Simulation summary

[RPBE] a single Zn adatom on Mo(211) (remark: the same calculation in r2SCAN+rVV10 missed its lab check on metal adatoms): energy of adsorption from the free atom (negative for stable adsorption) = -1.464 eV
[DFT-PBEsol] Ru/Cu(111) (single Ru adatom, 0.25 ML Cl) (remark: the same calculation in r2SCAN+rVV10 missed its lab check on metal adatoms; a lower site may have been missed; the adatom is metastable, as it's lower once it enters or rearranges the surface; the added element's arrangement is assumed): energy of adsorption from the free atom (negative for stable adsorption) = -5.131 eV
[RPBE] single B atom adsorbed on Ni(111) (remark: not checked against measurements): energy of adsorption from the free atom (negative for stable adsorption) = -5.345 eV
[RPBE] single In atom adsorbed on Fe(100) (remark: the same calculation in r2SCAN+rVV10 missed its lab check on metal adatoms): energy of adsorption from the free atom (negative for stable adsorption) = -2.323 eV
[DFT-PBEsol] single H atom adsorbed on Nb(110) (remark: not checked against measurements): energy of adsorption from the free atom (negative for stable adsorption) = -3.336 eV
[r2SCAN+rVV10] a single Mn adatom on Ir(100) (remark: this method missed its lab check on metal adatoms): energy of adsorption from the free atom (negative for stable adsorption) = -4.818 eV
[RPBE] a single Rh adatom on bare β-Mo2N(001) (remark: the same calculation in r2SCAN+rVV10 missed its lab check on metal adatoms): energy of adsorption from the free atom (negative for stable adsorption) = -4.595 eV
[DFT-PBEsol] a single Si adatom on Hf(0001) (remark: not checked against measurements): energy of adsorption from the free atom (negative for stable adsorption) = -5.320 eV